Computed values

| Formula | Space group | System | Functional | Remark | Result |
|---|---|---|---|---|---|
| Zn diffusion along the Σ3 (111)[1-10] symmetric tilt grain boundary in fcc Rh | - | - | r2SCAN meta-GGA | this method missed its lab check | ΔE_sub of Zn relative to the most stable Zn state there 0.00 eV; relative energy of the substitutional Zn–vacancy pair on Rh sites, referenced to the most stable Zn state there 1.56 eV |
| a-In–Ga–Zn–O with cation ratio In:Ga:Zn = 5:1:3 | - | Ga atom (bonded to 5 O at 1.81 to 2.20 Å), defect-free quenched configuration #6 | HSE06 on r2SCAN geometries | such values missed their lab check; a learned potential made the glass; the sign means little, as η is near 1 | ⁷¹Ga quadrupolar coupling constant C_Q -23.8 MHz |
| aluminum (Al) | Fm-3m, #225 | randomly distributed substitutional Ga on Al sites, 5.8 for every 100 atomic sites of the perfect crystal | r2SCAN on PBEsol geometries | - | approximate Al share of the projected DOS at the Fermi level 85 %; approximate Ga share of the projected DOS at the Fermi level 15 % |
| polar orthorhombic zirconia | - | Zn_Zr center, atoms exchanged with reservoirs of the pure elements | rev-vdW-DF2 with HSE06 band edges | not checked against measurements | defect formation energy E^f for a mid-gap Fermi level 6.88 eV; ground-state defect charge for E_F − E_V = E_g/2 -2 e |
| a-In–Ga–Zn–O with cation ratio In:Ga:Zn = 1:1:4 | - | O atom (bonded to 1 In and 3 Zn; to 1 In and 2 Zn without the defect; 2.78 Å from the defect) at interstitial H (charge -1; as a hydroxyl; nearest metals Ga at 2.5 Å, Zn at 2.6 Å, Zn at 2.6 Å, Zn at 2.9 Å and Ga at 2.9 Å) | HSE06 on r2SCAN geometries | such values missed their lab check; a learned potential made the glass; it may ionize in a larger cell; metals trap two of the electrons, and in HSE06 such forms are almost never as stable as charge +1 | ¹⁷O quadrupolar coupling constant C_Q -1.86 MHz |
| aqueous reaction SiH(OH)2-NHSiH3 + H2F3⁻ (Si–N scission, SiN_x cluster model) | - | 3 added explicit waters, c(etchant) = 1 mol/L, along the associative path | r2SCAN-D4/SMD//B3LYP-D4 | this method missed its lab check | complexation free energy at 25 °C (reactant complex minus separated reactants) 8.4 kJ/mol; first transition-state free energy with respect to infinitely separated reactants (silicon–fluorine bond formation and hydrogen transfer, 25 °C) 38.2 kJ/mol; relative Gibbs energy of the intermediate adduct (25 °C, separated reactants taken as zero) -18.2 kJ/mol; Gibbs free energy of the product complex relative to the separated reactants at 25 °C -49.9 kJ/mol |
| reconstructed α-cristobalite SiO2(101) with NH2, after adsorbing 1.2 HCl per nm² | - | in-plane supercell area: 1.63 nm2 | r2SCAN+rVV10 | the surface is metastable, as it has a lower form | ΔE_vac vs. the unmodified surface (referenced to the potential deep in the slab) 1.09 eV |
| gaseous Pt(CO)2(NMe3) | - | name: dicarbonyl(trimethylamine)platinum | r2SCAN-D4//ωB97X-D3(BJ) | not checked against measurements | vertical ionization energy 7.87 eV; adiabatic IP 7.24 eV; electron affinity (adiabatic, anion in loosely held pieces) 0.69 eV; vertical detachment energy (VDE) of the anion as a loosely bound fragment complex 1.37 eV |
| iridium monosilicide (IrSi) | Pnma, #62 | Nb_Si center, chemical-potential range limited by precipitation of the pure elements or by vacancies forming spontaneously, without other compounds as competing phases | r2SCAN meta-GGA | not checked against measurements | dissolution energy of Nb from bulk Nb (Ir-rich) -0.06 eV; dissolution energy of Nb from bulk Nb (Si-rich) 1.40 eV |
| a-In–Ga–Zn–O with cation ratio In:Ga:Zn = 1:3:2 | - | Zn atom (bonded to 4 O; 3.76 Å from the defect) at an O vacancy (charge +2; the missing O was bonded to 2 Ga and 1 Zn; nearest metals Ga at 2.0 Å, Zn at 2.2 Å, Ga at 2.2 Å, Ga at 2.9 Å and Ga at 2.9 Å) | LAK on r2SCAN geometries | such values missed their lab check; a learned potential made the glass; the sign means little, as η is near 1 | electric quadrupole interaction constant C_Q(⁶⁷Zn) -28.1 MHz |
| Ni2Al3 | P-3m1 | Zr migration by the vacancy mechanism, on Al's site, paired with a vacancy of Al | RPBE on r2SCAN geometries | the same calculation in r2SCAN missed its lab check; an upper bound | diffusion activation energy at constant vacancy concentration 0.52 eV |
| the reaction Co(iPr-amd)2* + H* → Co(iPr-amd)* + HiPr-amd* on Si-terminated CoSi2(111) | - | HiPr-amd: N,N'-diisopropylacetamidine, iPr-amd: N,N'-diisopropylacetamidinate | harmonic transition-state theory on RPBE//rev-vdW-DF2 | the saddle is only one stage's, and another may be higher; DFT didn't follow the whole path | log10 of the forward rate coefficient in s⁻¹ per surface site at 200 °C, for unit coverages of the reactants -6.3; log10 of the forward rate coefficient in s⁻¹ per surface site at 300 °C, for unit coverages of the reactants -3.2; log10 of the forward rate coefficient in s⁻¹ per surface site at 400 °C, for unit coverages of the reactants -1.0; log10 k_b (s⁻¹ per site, unit coverages) at 300 °C -32.2 |
| (Gd + Ta)-doped rutile TiO2 (16-f.u. cell, Ti sites substituted with 1 Gd and 1 Ta) | - | space group Cm, lowest-energy configuration sampled, fully relaxed at zero pressure | r2SCAN+rVV10 | not checked against measurements; the rutile cell can't hold a distortion that may lower it | effective co-ordination number of gadolinium 5.9; maximum displacement d_max of Gd from its ideal site 0.33 Å; average distance from Ta to its bonded neighbors 1.980 Å; shortest Ta bond length 1.926 Å; effective co-ordination number of tantalum 6; maximum displacement d_max of Ta from its ideal site 0.08 Å |
| 4H-SiC | P63mc | S on C's site next to a vacancy of Si, on the hexagonal site of C and the quasi-cubic site of Si, net spin 1 μB at charge -1 and 0 μB at charge -2 | DD-r2SCAN | such values missed their lab check | E_em for electron capture at q = -1 (vertical, if radiative) 0.64 eV; vertical photoionization energy for electron emission from charge state -2 1.48 eV; photon energy of vertical emission on hole capture at charge -2, if radiative 2.02 eV; vertical photoionisation energy for hole release from charge state -1 2.86 eV |
| Sn_Cu substitutional defect at the (112) symmetric [1-10]-tilt grain boundary in θ-CuAl2 | - | Γ = 1/0.83 atoms/nm² | RPBE | not checked against measurements; the fracture surfaces are metastable | Rice-Wang change in work of separation per solute atom, solute at its most stable site on either fracture surface (negative if embrittling) -1.84 eV |
| perovskite BaZrO3 with 1 Zn for Zr and 2 La for Ba in 8 formula units | - | lowest arrangement found, stress-free, space group P1, pseudocubic axes a ≤ b ≤ c, single domain at 0 K and fixed strain | DFT (PBEsol) | not checked against measurements; the cell is polar, so this may be a frozen ferroelectric's response | large-signal permittivity along b over ±1 MV/cm 47.1; induced polarisation along the b axis at 1 MV/cm, in the stiffer sense 3.93 μC cm⁻²; W_st (1 MV/cm, E ∥ b, stiffer sense) 1.95 J/cm³; induced polarization ΔP at E = 1 MV/cm in the more polarizable sense of b 4.23 μC cm⁻²; stored energy density at 1 MV/cm along the b axis for the softer field polarity 2.15 J/cm³ |
| H at an interstitial site in amorphous Ga-Zn oxide (Ga:Zn = 1:2 at. ratio) | - | simulation cell of 156 atoms, sample ID 6 | DD-PBE0 + transition-state theory with r2SCAN prefactors | a learned potential made the glass; the activation energy is too high, to judge by measurements | log10 of the defect diffusion coefficient in cm²/s for charge state +1 at 100 °C -16.0; log10 of the defect diffusion coefficient in cm²/s for charge state +1 at 200 °C -12.9; log10 of the defect diffusion coefficient in cm²/s for charge state +1 at 300 °C -10.8; log10 of the defect diffusion coefficient in cm²/s for charge state +1 at 400 °C -9.4 |
| near-interface O vacancy with added NH, for a-HfO2 on a-InGa3Zn2O8 | - | 0.2 Å into the a-HfO2 from interface 1 | TASK | one site in one model; a metastable level in HSE06; the glass itself may hold the carrier; the passivant doesn't stay bonded at the defect; includes a wider rearrangement of the stack; the same calculation in HSE06 missed its lab check | defect level (+4/+3) above E_V of a-InGa3Zn2O8 2.17 eV; defect level (+3/+2) above E_V of a-InGa3Zn2O8 2.11 eV |
| AlSb (F-43m) with Si replacing 3.12% of the Sb atoms (5.4×10²⁰ cm⁻³) | - | periodically arranged neutral impurities, cell dimensions from r2SCAN+rVV10 for the undoped crystal, no spin-orbit interaction | r2SCAN meta-GGA | the same calculation in HSE06 missed its lab check | hole effective mass from the plasma frequency 0.421 m0; ω_p (unscreened) 1.32 eV |
| non-crystalline In-Zn oxide of metal composition In:Zn = 1:5 | - | Zn atom (neighbours O at 1.94, 1.97, 1.97 and 1.99 Å; nearest metal Zn at 2.76 Å; 2.33 Å from the defect) at interstitial H (charge +1; as a hydroxyl; nearest metals Zn at 2.3 Å, Zn at 2.3 Å, Zn at 2.6 Å, Zn at 2.6 Å and Zn at 2.7 Å) | r2SCAN meta-GGA | such values missed their lab check; a learned potential made the glass | electric quadrupole interaction constant C_Q(⁶⁷Zn) 13.3 MHz; EFG tensor asymmetry 0.63 |
| wurtzite beryllium oxide | - | diffusion of O-site S via O vacancies, path: the lowest for long-range travel within one plane, charge +2 | DFT (PBEsol) | a rival form or path lies close; not checked against measurements | volume of migration, defined as +∂E_m/∂p 0.9 Å³; biaxial strain sensitivity of the activation energy for migration, (001) plane, tension positive 45 meV/%; lower limit over orientations of the slope of hopping barrier versus tensile strain, uniaxial loading along [100] -37 meV/%; upper limit over orientations of the slope of hopping barrier versus tensile strain, uniaxial loading along [100] 109 meV/% |
| antimonselite (antimony selenide) | - | B_Se center, Wyckoff position 4c, coordinated by 5 Sb at an average distance of 3.00 Å | DD-RSH-CAM | - | minimum stable charge q_min -3 e |
| an O vacancy near the interface of amorphous SiO2 on amorphous InGaZnO4 | - | 5.6 Å into the amorphous SiO2 from interface 1, at a site bonded to 2 Si, Fermi level at the VBM of amorphous InGaZnO4, against O2 molecules | r2SCAN meta-GGA | one site in one model; a lower state of another sort isn't counted; not converged with the cell's size; not checked against measurements | E^f (q = +2) 0.43 eV |
| SiHCl2 adsorbed on Si-terminated NbSi2(10-12) precovered with 5.2 I per nm² | - | periodic surface cell of 1.53 square nanometres | rev-vdW-DF2 | this method missed its lab check on clean surfaces | E_f [HCl(g)/SiH4(g)/H2(g) reference] -2.17 eV; ΔE_ads relative to the clean surface (positive = weaker adsorption) 0.32 eV |